At the r2SCAN level, neutral In_Ga in InGa2AlAs4 [#12] (32 atoms per supercell, pure elements as reference) (remark: doubtful: it includes the strain energy of another functional's geometry) shows a defect formation energy of 0.01 eV.
At the r2SCAN+D3(BJ) level, a neutral O interstitial in K3BiO4 [P-1] (32-atom cell, from the pure elements) shows a defect formation energy of 0.49 eV.
At the PBEsol level, neutral N_i in Hf2InN [#160] (28 atoms per supercell, pure elements as reference) shows a defect formation energy of 0.14 eV.
At the HSE06 level, a neutral In interstitial in La3Pt2NiIn3 [P31m] (27-atom cell, from the pure elements) (remark: doubtful: it includes the strain energy of another functional's geometry) shows a defect formation energy of 2.58 eV.